Computed values

With HSE06, we obtain for Nb_Hf in monoclinic HfO₂ in P2₁/c, No. 14 (spin magnetic moments of 0 and 1 μB in charge states +1 and 0, respectively) a (+/0) thermodynamic transition level above the valence band edge of 3.76 eV and a (+/0) thermodynamic transition level below the conduction band edge of 1.96 eV. With HSE06, we obtain for Ru_C in 4H-SiC (Wyckoff 2a site, 4-fold coordinated by Si, mean neighbour distance 1.89 Å) (remark: less sure for a partly filled d or f shell; a charge may not be stable; the host's gap may be too narrow) a (0/-) thermodynamic transition level above the valence band edge of 2.83 eV, a (0/-) thermodynamic transition level below the conduction band edge of 0.31 eV, a (-/2-) thermodynamic transition level above the valence band edge of 2.90 eV and a (-/2-) thermodynamic transition level below the conduction band edge of 0.24 eV.